Calculated properties

With GGA-PBEsol, we obtain for In2Ga2AlSb5 in Imm2 a lowest optical phonon frequency at Γ (imaginary shown as negative) of 37.64 cm-1.
With GGA-PBEsol, we obtain for AlSrF6 in Fm-3m, No. 225 (+3.6% biaxial strain in the (001) plane, other dimensions held) a near-Fermi-level density of states (DOS, window half-width ≈ 0.2 eV) of 1.741 states/eV per atom, an E_strained − E_unstrained of 17.64 meV/atom and a mean in-plane stress σ_∥ (positive = tensile) of 3.667 GPa.